At the rev-vdW-DF2 level, Ru(acac) adsorbed on Ru/Si-terminated CsCl-type RuSi(110) (acac: acetylacetonate) (remark: this method missed its lab check) shows a formation energy (against Ru(s), CH4(g), H2O(g) and H2(g)) of 5.67 eV.
According to optB86b-vdW on r2SCAN geometries, a neutral zirconium vacancy (V_Zr) in cubic zirconium nitride (ZrN) [Fm-3m] (rich limits from the elemental reference phases or the onset of spontaneous vacancy formation, neglecting secondary compound phases) (remark: not checked against measurements) has a formation energy (Zr-rich) of 2.82 eV and a formation energy (N-rich) of 0.00 eV.
At the optB88-vdW//rev-vdW-DF2 level, CCHCHCHC on N-precovered Ru(0001) (3.9 N/nm²) (supercell area of 1.02 nm²) (remark: the same calculation in rev-vdW-DF2 missed its lab check on clean surfaces; the layer rearranges into a higher form than its reference, and a lower one may exist; the search may have missed a lower arrangement of the layer) shows a formation energy (against CH4(g) and H2(g)) of 4.94 eV and a change in adsorption energy from the clean surface (positive if weaker) of 1.00 eV.
At the DD-PBE0 level, interstitial O in amorphous In-Ga-Zn-O with an In:Ga:Zn atomic ratio of 2:1:2 (site of a peroxide dumbbell at defect charge 0, one O lying 2.05 Å from Ga and 2.24 Å from In, its partner 1.91 Å from Ga and 2.21 Å from In, Fermi level at EC, half of one O2 molecule as reference) (remark: a learned potential made the glass; not checked against measurements, and a related check on crystals missed; a single hole may be bound too weakly; one site in one model) shows a formation energy (charge -1) of 0.21 eV.
According to r2SCAN+rVV10//rev-vdW-DF2, PH2 adsorbed on Al-terminated θ-CuAl2(001) (remark: the same calculation in rev-vdW-DF2 missed its lab check) has a formation energy (against PH3(g) and H2(g)) of -0.94 eV.
At the RPBE//rev-vdW-DF2 level, atomic B on Cl-precovered Mo(110) (8.9 Cl/nm²) (supercell area of 1.12 nm²) (remark: the same calculation in rev-vdW-DF2 missed its lab check on clean surfaces; the surface itself rearranges; the layer rearranges into a higher form than its reference, and a lower one may exist; an adsorbed atom has sunk below the surface) shows a formation energy (against BH3(g) and H2(g)) of -0.46 eV and a change in adsorption energy from the clean surface (positive if weaker) of 0.31 eV.
According to r2SCAN+rVV10//rev-vdW-DF2, C2 on the mixed nitrogen/titanium-terminated TiN (100) surface (remark: the same calculation in rev-vdW-DF2 missed its lab check) has a formation energy (against CH4(g) and H2(g)) of 5.55 eV.
According to optB88-vdW//rev-vdW-DF2, CCHCHCHC(ads) on the mixed Sc–Si termination of ScSi(010) (unit cell edges c < a < b) (remark: the same calculation in rev-vdW-DF2 missed its lab check) has a formation energy (against CH4(g) and H2(g)) of 5.67 eV.
According to rev-vdW-DF2, Rh(C2H4)2Cp adsorbed on Rh(111) precovered with 5.1 O per nm² (supercell area of 1.57 nm²) (remark: this method missed its lab check on clean surfaces) has a formation energy (against Rh(C2H4)2Cp(g)) of -1.34 eV and a change in adsorption energy from the clean surface (positive if weaker) of 0.07 eV.
According to RPBE//rev-vdW-DF2, CHNH2 on the mixed cobalt/silicon-terminated CoSi (100) surface (remark: the same calculation in rev-vdW-DF2 missed its lab check) has a formation energy (against CH4(g), NH3(g) and H2(g)) of 1.50 eV.
At the RPBE//rev-vdW-DF2 level, Ta(N(CH3)2)4* on Al-terminated Al3Ta(110) (remark: the same calculation in rev-vdW-DF2 missed its lab check) shows a formation energy (against Ta(s), CH4(g), NH3(g) and H2(g)) of 9.58 eV.
At the RPBE//rev-vdW-DF2 level, CH2CHC(O)CHCCC adsorbed on Ir(211) (remark: the same calculation in rev-vdW-DF2 missed its lab check) shows a formation energy (against CH4(g), H2O(g) and H2(g)) of 9.89 eV.
According to r2SCAN+rVV10//rev-vdW-DF2, CHCHCHCCH adsorbed on Si-terminated NiSi2(111) (remark: the same calculation in rev-vdW-DF2 missed its lab check) has a formation energy (against CH4(g) and H2(g)) of 6.95 eV.
At the RPBE//rev-vdW-DF2 level, RhH(PF3)3 adsorbate on Si-terminated RhSi(011) with the MnP structure (lattice axes b < a < c) (remark: the same calculation in rev-vdW-DF2 missed its lab check) shows a formation energy (against Rh(s), HF(g), PH3(g) and H2(g)) of -5.19 eV.
According to r2SCAN+rVV10//rev-vdW-DF2, Mo(OH)Cl4 surface species on a Mo5Si3(110) slab with silicon termination (remark: the same calculation in rev-vdW-DF2 missed its lab check) has a formation energy (against Mo(s), HCl(g), H2O(g) and H2(g)) of -5.04 eV.
According to r2SCAN+rVV10//rev-vdW-DF2, H atom adsorbed on IrSi(011), Si-terminated, in the setting with b < a < c (remark: the same calculation in rev-vdW-DF2 missed its lab check) has a formation energy (against H2(g)) of -0.53 eV.